Formula, Space group, Case, Method, "Theoretical direct gap Eg,dir [eV]", measured
LiNbO3-type magnesium titanate, R3c, biaxially strained by +2% in the (0001) plane, HLE16, 3.348, "unstrained MgTiO3 (geikielite, R-3): band gap 3.7 eV"